Computed values

According to HSE06, a Ti monovacancy (V_Ti) in anatase titanium dioxide (I4_1/amd, #141) (N↑ − N↓ equivalent to 2 μB at q = 0 and 1 μB at q = -1, higher-lying local minimum at q = 0) (remark: one charge is never the lowest (negative U)) has a mass-weighted atomic displacement between the relaxed 0 and -1 charge states of 8.11 amu^½ Å and a max. atomic displacement, 0/-1 of 1.41 Å. At the rev-vdW-DF2 level, the loss of one H atom from adsorbed CH3CH(CH3)NC(CH)NCH(CH3)CH3 to the Co/Si-terminated CoSi2(110) surface, leaving CH3CH(CH3)NC(C)NCH(CH3)CH3* and H* (remark: not checked against measurements) shows an energy of reaction with all species adsorbed separately of -0.02 eV. At the HSE06 on r2SCAN geometries level, a Zn atom (neighbours O at 1.90, 1.92 and 2.01 Å; H at 1.66 Å; nearest metal Zn at 2.98 Å; 1.66 Å from the defect) at an O vacancy holding two H (charge +2; as one H on metal and a hydroxyl; the missing O was bonded to 3 In and 1 Zn; nearest metals Zn at 1.8 Å, In at 2.2 Å, In at 2.3 Å, In at 2.8 Å and In at 3.0 Å) in amorphous In-Zn oxide (In:Zn = 1:1) (remark: such values missed their lab check; a learned potential made the glass; the sign means little, as η is near 1) shows a ⁶⁷Zn C_Q of 17.6 MHz and an EFG asymmetry parameter η of 0.95. According to r²SCAN, N on P's site next to O on P's site in zinc-blende GaP (F-43m) (charge +1, Cs symmetry, local vibrational mode: the 6th highest of 6, in a phonon gap) (remark: its lab check passed, but had no case like this) has a Δω_harm (¹⁶O → ¹⁸O at the defect O) of -9.6 cm⁻¹. According to ωB97M-V without VV10//ωB97X-D3(BJ), gaseous Mg(SiMe3)Cl (name: chloro(trimethylsilyl)magnesium) (remark: not checked against measurements) has an isotropic static electronic polarizability of 17.2 Å3. According to HISS, V_O defect in the interface region of a-ZrO2 on a-SiO2 (at a depth of 4.1 Å in amorphous SiO2 from interface 2, 2-fold coordinated by Si) (remark: one site in one model; not converged with the cell's size; the same calculation in HSE06 missed its lab check) has a disproportionation energy U_eff for 2 D^q → D^(q+1) + D^(q−1), q = +1 of -1.84 eV. At the rev-vdW-DF2//r2SCAN+rVV10 level, the etch step (*Ge)SiI3 + HCl(g) → *GeH + SiI3Cl(g) (HCl breaking the last Si-Ge back bond) on (111) surface of germanium with every outermost atom terminated by a single hydrogen atom (simulation cell of 1.25 nm²) (remark: not checked against measurements) shows a binding energy of the reactant to the surface (negative if bound) of -0.24 eV, an energy of the separated products relative to the separated reactants of -0.04 eV, a reaction energy before product desorption (relative to isolated reactants) of -0.44 eV and a desorption energy of the gas-phase product of 0.40 eV. According to PBEsol, the band of the Ru-Ti stretch of Ti bonded to three Cl and Ru (mixed with the Ti-Cl stretch of Cl bonded to two Ru and Ti; one mode per cell) at the reacting site after the step TiCl4 → TiCl3* + Cl* on bare Ru(0001) (1.0 nm² cell) (remark: the product may have lower forms) has a mean length of the bonds involved in the stretch of 2.184 Å. According to DD-r2SCAN, K at an interstitial site next to C at the O position (K_i–C_O) in low quartz (silica) (N↑ − N↓ equivalent to 2 μB at q = +1 and 1 μB at q = 0, higher-lying local minimum at q = +1) (remark: such values missed their lab check) has a relaxation energy in charge state +1, from the equilibrium geometry of charge state 0 of 2.65 eV and a relaxation energy in charge state 0, from the equilibrium geometry of charge state +1 of 1.37 eV. According to B3LYP-D4/C-PCM, the aqueous Si-H bond oxidation of an edge SiH-H on a Si₁₀ cluster model of H-terminated Si(100), by H2O2 (with NH3) (stepwise oxidation by 1 molar preassociated etchant with 3 added explicit waters) (remark: this method missed its lab check) has a Gibbs free energy at 25 °C of the upper point relative to the lower point (points taken from the ωB97M-V barrier) of 108.6 kJ mol⁻¹. According to ωB97M-V/SMD//B3LYP-D4, the intermediate in the aqueous cleavage of the Si-O bond of Si(OSiH3)3-OSiH3 (a cluster model of SiO2) by OH⁻ with N(CH3)4⁺ (3 further explicit waters, etchant at 1 mol/L, its parts already together, associative path; at this point: adduct) has a WBI of the Si–O bond to the leaving group of 0.53, an IAO-derived charge of the silicon center of 1.83 e and an IAO charge on the leaving O of -1.00 e. According to r2SCAN+rVV10, a gain peak (mostly the scissor of NH2 bonded to two Mo) in the infrared difference spectrum (after less before, reacting groups only, field normal to the surface, 20 cm-1 line width) of the step N2H4 → NH2* + NH2* (N2H4 dissociates at its N-N bond) on pristine Mo(110) slab (in-plane cell area of 1.1 nm²) (remark: such values missed their lab check in r2SCAN+rVV10; the product may have lower forms) has a band position (harmonic approximation) of 1535 cm⁻¹.